Compound & Space group & Case & experiment & Functional & Remark & Result \\
\hline
Ca3 Hf1 Pd4 & P4/mmm & - & - & LAK & doubtful & density of states within about 0.4 eV of the Fermi level 0.481 states/eV per atom \\
Ag & Fm-3m & Rh substituting for Ag, 1 in 27 & - & PBEsol & doubtful & density of states within about 0.4 eV of the Fermi level 0.261 states/eV per atom \\
CaCuSn & Pnma & Pb substituting for Sn, 1 in 8 & - & MGGAC & - & density of states within about 0.4 eV of the Fermi level 0.394 states/eV per atom \\
wurtzite-stannite MgCu$_2$SiS$_4$ & - & - & band gap = 3.2 eV (orthorhombic) & DD-PBE0 & - & calculated widest gap near the Fermi level 3.088 eV; calculated gap between filled and empty levels 3.088 eV \\
Ag1 Ni1 Te2 & R-3m & substitutional Co on the Ag site (CoAg), 1-in-7 replacement & - & PET-OMat-S (machine-learned potential) & - & substitution energy 0.57 eV \\
GaO & Immm & - & - & PBEsol+D3 & - & calculated smallest direct gap 1.750 eV \\
Nb7 Rh6 & R-3m & - & - & SevenNet-0 (machine-learned potential) & - & lowest optical phonon at the zone centre (negative if imaginary) 52.55 cm⁻¹ \\
HfTiAsP & P63mc & neutral As vacancy, 32-atom cell, from the pure elements & - & r2SCAN & - & formation energy 3.71 eV \\
As2 Nb5 P4 Ta1 & P1 & substitutional W on the Ta site (WTa), 1-in-4 replacement & - & r2SCAN+rVV10+SOC & doubtful: it includes the strain energy of another functional's geometry & substitution energy 1.23 eV \\
Au2 Ga1 Mg1 & P6$_3$/mmc & (10-10) surface plane, 3.8 Å slab & - & HSE06 & doubtful & work function 4.22 eV \\
Cd5SSe4 & I-4m2 & Ag substituting for Cd (site 2 of 3), 1 in 15 & - & HSE06 & - & calculated widest gap near the Fermi level 1.357 eV; calculated gap between filled and empty levels 0.000 eV \\
Ge2 Ni2 Pd1 & Pm & (010) surface plane, 9.2 Å slab & - & PET-OMat-S (machine-learned potential) & - & surface energy 1.26 J/m² \\
Ag1 Pt2 Sc1 & I4/mmm & substitutional Zr on the Sc site (ZrSc), 1-in-8 replacement & - & HSE06 & - & substitution energy 0.11 eV \\
high-pressure clinoenstatite (MgSiO3) & C2/c & Bi substituting for Si, 1 in 8 & undoped MgSiO3 (enstatite, Pbca): band gap = 8.8 eV (300 K, normal-incidence specular reflectance) & DD-RSH-CAM & doubtful & calculated widest gap near the Fermi level 3.950 eV \\
MgZrPtAg & F-43m & (110) surface, 4.6 Å film & - & HSE06 & - & calculated band gap 0.00 eV \\
B2 Co1 Fe1 La1 & I-4m2 & - & - & SevenNet-l3i5 (machine-learned potential) & - & bulk modulus 102 GPa \\